{"compound": "clean W(110) surface", "system": "reaction Hf(NMe2)4 → Hf(NMe2)3* + NMe2* (Hf(NMe2)4 = tetrakis(dimethylamido)hafnium) at a full inhibitor layer of 1-hexyne (bound by BuCCH → C6H9* + ½ H2; 5.4 per nm²), 1.48 nm² cell, gas at 10 Pa", "method": "transition-state theory on rev-vdW-DF2//r²SCAN+rVV10", "remark": "not checked against measurements; from a constrained structure, not a true saddle; the final products' energy is unknown; with estimated vibrations", "log10 of the net turnover frequency in s⁻¹ at 150 °C, neglecting competing reactions": -76.6, "log10 of the net turnover frequency in s⁻¹ at 250 °C, neglecting competing reactions": -63.3, "log10 of the net turnover frequency in s⁻¹ at 350 °C, neglecting competing reactions": -54.2}
{"compound": "bare Ru(0001)", "system": "reaction [C4H11O3P]* + Ru(PhEt)(Et-chd) → [C4H11O3P]Ru(PhEt)* + Et-chd (Ru(PhEt)(Et-chd) = (1-ethyl-1,4-cyclohexadiene)(ethylbenzene)ruthenium) at a full inhibitor layer of butylphosphonic acid (bound by BuPO3H2 → PC4H10O3* + ½ H2; 5.7 per nm²), less one molecule per cell,, 1.57 nm² cell, gas at 10 Pa", "method": "transition-state theory on r²SCAN+rVV10", "remark": "not checked against measurements; from a constrained structure, not a true saddle; the final products' energy is unknown; the reference layer relaxed to a lower form; with estimated vibrations", "log10 of the net turnover frequency in s⁻¹ at 150 °C, neglecting competing reactions": -50.0, "log10 of the net turnover frequency in s⁻¹ at 250 °C, neglecting competing reactions": -40.5, "log10 of the net turnover frequency in s⁻¹ at 350 °C, neglecting competing reactions": -34.0}
{"compound": "clean Co(0001) surface", "system": "reaction Mo(C6H6)2 → Mo(C6H6)* + C6H6*, 0.84 nm² cell, gas at 10 Pa", "method": "transition-state theory on optB88-vdW//r²SCAN+rVV10", "remark": "r2SCAN+rVV10 missed its lab check on sticking probabilities; a higher saddle may lie on the way; a structure isn't fully relaxed; crowded by its periodic images; the adsorbed molecule has a nearly broken bond; the saddle covers only part of the step; with estimated vibrations", "log10 of the net turnover frequency in s⁻¹ at 150 °C, neglecting competing reactions": 1.7, "log10 of the net turnover frequency in s⁻¹ at 250 °C, neglecting competing reactions": 3.6, "log10 of the net turnover frequency in s⁻¹ at 350 °C, neglecting competing reactions": 3.8, "log10 of the net turnover frequency in s⁻¹ at 450 °C, neglecting competing reactions": 3.4}
{"compound": "amorphous Si3N4 with 4.3 NH2 and 4.3 NH per nm²", "system": "reaction N-H* + MoCl5 → N-MoCl4* + HCl at a full inhibitor layer of pivalic acid (bound by tBuCOOH + NH2* → C5H9O2* + NH3; 3.4 per nm²), 1.16 nm² cell, gas at 10 Pa", "method": "transition-state theory on rev-vdW-DF2//r²SCAN+rVV10", "remark": "not checked against measurements; from a constrained structure, not a true saddle; its edge-sharing tetrahedra may be unusually reactive; one patch of a glass that a learned potential made; the final products' energy is unknown; the slab has a lower form; with estimated vibrations", "log10 of the net turnover frequency in s⁻¹ at 250 °C, neglecting competing reactions": -53.3, "log10 of the net turnover frequency in s⁻¹ at 400 °C, neglecting competing reactions": -41.9, "log10 of the net turnover frequency in s⁻¹ at 550 °C, neglecting competing reactions": -34.6}
{"compound": "amorphous SiO2 with 4.1 OH/nm²", "system": "reaction O-H* + MoOF4 → O-MoOF3* + HF, 1.45 nm² cell, gas at 10 Pa", "method": "transition-state theory on optB88-vdW//r²SCAN+rVV10", "remark": "r2SCAN+rVV10 missed its lab check on sticking probabilities; one patch of a glass that a learned potential made; the slab has a lower form", "log10 of the net turnover frequency in s⁻¹ at 150 °C, neglecting competing reactions": 4.3, "log10 of the net turnover frequency in s⁻¹ at 250 °C, neglecting competing reactions": 4.1, "log10 of the net turnover frequency in s⁻¹ at 350 °C, neglecting competing reactions": 3.6, "log10 of the net turnover frequency in s⁻¹ at 450 °C, neglecting competing reactions": 3.1}
{"compound": "amorphous HfO2 with 6.7 OH/nm²", "system": "reaction O-H* + HfCp(NMe2)3 → O-Hf(C5H5)(NMe2)2* + HNMe2 (HfCp(NMe2)3 = (cyclopentadienyl)tris(dimethylamido)hafnium) at a full inhibitor layer of butylphosphonic acid (bound by BuPO3H2 + OH* → PC4H10O3* + H2O; 3.3 per nm²), 1.19 nm² cell, gas at 10 Pa", "method": "transition-state theory on HSE06-D3(BJ)//r²SCAN+rVV10", "remark": "not checked against measurements; from a constrained structure, not a true saddle; one patch of a glass that a learned potential made; the final products' energy is unknown; with estimated vibrations", "log10 of the net turnover frequency in s⁻¹ at 150 °C, neglecting competing reactions": -55.6, "log10 of the net turnover frequency in s⁻¹ at 250 °C, neglecting competing reactions": -46.4, "log10 of the net turnover frequency in s⁻¹ at 350 °C, neglecting competing reactions": -40.1}
{"compound": "clean TiN (100) facet", "system": "reaction Ru(chd)(CO)3 → RuC9H8O3* (in which its C bonds to the surface's N; Ru(chd)(CO)3 = tricarbonyl(1,3-cyclohexadiene)ruthenium), 1.16 nm² cell, gas at 10 Pa", "method": "transition-state theory on rev-vdW-DF2//r²SCAN+rVV10", "remark": "this method missed its lab check on sticking probabilities; a structure isn't fully relaxed; the product can fall back, so it assumes a further step that takes 1 s; with estimated vibrations", "log10 of the net turnover frequency in s⁻¹ at 150 °C, neglecting competing reactions": -2.6, "log10 of the net turnover frequency in s⁻¹ at 250 °C, neglecting competing reactions": -5.1, "log10 of the net turnover frequency in s⁻¹ at 350 °C, neglecting competing reactions": -6.7, "log10 of the net turnover frequency in s⁻¹ at 450 °C, neglecting competing reactions": -7.8}
{"compound": "clean Mo(110) surface", "system": "reaction [C4H9O3P]H* + MoCl5 → [C4H9O3P]MoCl4* + HCl at a full inhibitor layer of butylphosphonic acid (bound by BuPO3H2 → PC4H10O3* + ½ H2; 5.9 per nm²), 1.54 nm² cell, gas at 10 Pa", "method": "transition-state theory on rev-vdW-DF2//r²SCAN+rVV10", "remark": "not checked against measurements; each molecule is taken to wait as the bound ion; from a constrained structure, not a true saddle; the adsorbed precursor is ionized, so this holds only at about one per cell; the final products' energy is unknown; with estimated vibrations", "log10 of the net turnover frequency in s⁻¹ at 250 °C, neglecting competing reactions": -37.9, "log10 of the net turnover frequency in s⁻¹ at 400 °C, neglecting competing reactions": -29.7, "log10 of the net turnover frequency in s⁻¹ at 550 °C, neglecting competing reactions": -24.4}